Calculated properties

Compound; Space group; Case; Functional; Remark; Result; experiment
Nb2S3Se; P-3m1; ordering with P-3m1 symmetry, 5% of pairs unlike; vdW-DF-C09; doubtful: it includes the strain energy of another functional's geometry; energy relative to the P3m1 order with 20% unlike pairs 0.635 meV/atom; -
β-Si3N4; P63/m; -; mBJ; -; electron effective mass 0.52 electron masses; Si3N4 (amorphous): electron mass 0.5 m_e (film, approximate value)
Co6MoW; P-6m2; under 5 GPa; r²SCAN; -; "density of states within about 0.2 eV of the Fermi level 0.643 states/eV per atom; spin polarisation near the Fermi level 18.42 %; largest spin moment on one atom 0.730 μB"; -
SnGeSi12; R3m; -; AM05; -; formation energy 0.05 eV per atom; -
PbZrBa2O6; P4/mmm; under 2.5 GPa; PBEsol; -; volume 14.9 Å³ per atom; -
GeSi6; R3m; -; PBE; -; calculated band gap 0.51 eV; -
Zr2LaNaO6; Cm; -; PBE; -; hole mass (harmonic mean over directions) 1.429 m_e; -
AlGaB2N4; Cm; -2% isotropic strain within the (100) plane; HSE06@PBE; -; calculated band gap 5.46 eV; -